Simulation summary

N [C2/c], -2% uniaxial strain along [001]; rev-vdW-DF2; lattice constant a 6.218 Å; lattice constant b 4.147 Å; lattice constant c 6.846 Å; density 1.106 g/cm³; mean distance to the nearest neighbour 1.108 Å; shortest distance from N to its first shell of neighbours 1.108 Å; vs observed: unstrained N2 (solid, Pa-3): density = 1.026 g/cm³ (solid, low temperature)
Ba3HfTi2O9 [P-3m1]; DFT (r2SCAN) (remark: doubtful); hole mass (harmonic mean over directions) 1.239 m_e